Computed values

1. 4H-silicon carbide, Re at the Si position, 4H polytype, charge +1, spin 1, on the quasi-cubic site of Si, about C3v symmetry, nucleus: C with 4 Si at 1.87 to 1.90 Å, 4.75 Å from the atom with the most spin, mean of 6 alike: r2SCAN on HSE06 geometries (remark: in a test radical the isotropic part was over 25% off the all-electron value) carbon-13 contact hyperfine coupling 1.69 MHz, ¹³C anisotropic hyperfine parameter b (A∥ = a + 2b) 0.27 MHz